DFT results

Crystal	Space group	Case	Functional	Remark	Result
CaHgSn	P63mc	(10-10) surface, 8.3 Å film	r²SCAN+SOC	-	work function 4.09 eV
Ta<sub>2</sub>WCu	P4/mmm	-	EAM (force field)	doubtful: it relaxed to a cell whose proportions differ from the given one's by over 8%	volume 15.9 Å³/atom
LaPd<sub>4</sub>Sn<sub>2</sub>	P4<sub>2</sub>/mnm	(001) surface, 6.3 Å thick film	rev-vdW-DF2	-	work function 3.93 eV
SnPtO<sub>4</sub>	Cmmm	(100) surface, 16.3 Å thick film	DFT-LDA	-	work function 7.25 eV